{"compound": "Ca3Cd2Cu2As4", "space_group": "P-3m1", "system": "-0.75% biaxial strain in the (11-20) plane", "method": "HSE", "calculated VBM–CBM gap [eV]": 0.94}
{"compound": "KB₂BiO₆", "space_group": "R3̄, #148", "method": "r2SCAN+D3(BJ)", "remark": "doubtful", "hole effective mass (harmonic mean over directions) [m₀]": 4.058}
{"compound": "Ag2GaAl2", "space_group": "P-3m1", "method": "SevenNet-l3i5 (machine-learned potential)", "lowest optical phonon frequency at Γ (imaginary shown as negative) [cm⁻¹]": 56.72}
{"compound": "GaAlS3", "space_group": "Cc", "method": "GGA-PBEsol", "lowest optical phonon frequency at Γ (imaginary shown as negative) [cm⁻¹]": 72.76, "average high-frequency dielectric constant": 5.676, "static refractive index n(0) averaged over directions": 2.382}